First-principles data

r2SCAN on HSE06 geometries run on HfO2 (space group Pca21), Zr on Hf's site next to a vacancy of O, charge -1, spin 1/2, on the O site with 4 Hf at a mean 2.18 Å, about C1 symmetry, nucleus: Hf with 6 O at 2.08 to 2.20 Å, 3.33 Å from the atom with the most spin (remark: hardly checked against measurements for such a metal; the electron may be partly the host's own; the orbital term is left out, and may be large; the isotropic part lacks core polarization) finished: Hf-177 isotropic HFCC = -26.3 MHz, ¹⁷⁷Hf anisotropic hyperfine parameter b (A∥ = a + 2b) = 3.35 MHz